When a Si atom (bonded to 3 O at 1.65 to 1.70 Å and 1 Si at 2.41 Å; 1.2 Å from the defect's centre; 5.1 Å into the amorphous SiO2 from the electrode's outer plane) at an O vacancy (3.9 Å into the amorphous SiO2 from the electrode's outer plane) in a stack of amorphous SiO2 between TaN(001) electrodes with 4.0 more O per nm² is calculated with PBEsol ΔSCF on r2SCAN geometries (remark: atoms' shifts narrowly missed their lab check; one small model of the interface; the oxide's binding energies are probably too high), the Si 2p CEBE (zero at E_F, scale calibrated to one measured line) is 102.27 eV.